Au$_{4}$SnSb (gold tin antimonide) [P4mm] | r²SCAN (remark: doubtful: it relaxed to a cell whose proportions differ from the given one's by over 8%) | density of states N(E) averaged over approximately E$_{F}$ ± 0.2 eV: 0.314 states/eV per atom | ħω_p (directional average): 6.100 eV | in-plane Drude plasma frequency: 6.245 eV | Drude plasma energy ħω_p along the c axis: 5.797 eV | orientation-averaged ρλ product: 13.07 10⁻¹⁶ Ω m² | in-plane ρ$_{0}$ × λ (⊥ c): 12.48 10⁻¹⁶ Ω m²
Nb$_{4}$Co$_{3}$Ir$_{5}$ intermetallic [P2/m] | optB88-vdW | total magnetic moment per atom: 0.09 μB/atom